When EtNH2 adsorbed on α-cristobalite SiO2(101) with 2.4 OSiMe3 and 2.4 OH per nm² (non-dissociative adsorption, θ = 0.61 nm⁻²) is calculated with RPBE-D3//r2SCAN+rVV10 (remark: not checked against measurements; distant slab atoms move, so it may depend on the cell's size; one of several forms of this termination), the adsorption energy (negative if bound) is -0.79 eV.
When RuCp2 adsorbed on aminated monoclinic HfO2(001), with 3.8 bridging NH2 and 3.8 bridging OH per nm² (non-dissociative adsorption, θ = 0.95 nm⁻²) is calculated with RPA+rSE@PBEsol//r2SCAN+rVV10 (remark: not checked against measurements; the surface is metastable, as it has a lower form), the adsorption energy (negative if bound) is -0.64 eV.